zinc-blende GaAs in F-43m, Au on Ga's site, charge 0, spin 1, about C3v symmetry, nucleus: As with 4 Ga at 2.45 Å, 6.26 Å from the atom with the most spin, mean of 3 alike by DD-PBE0 on HSE06 geometries (remark: the ground state is unsure; sensitive to the k-mesh) -> C$_{Q}$(⁷⁵As) -3.29 MHz, spin-up minus spin-down electron count in the atom's Voronoi cell 0.022 electrons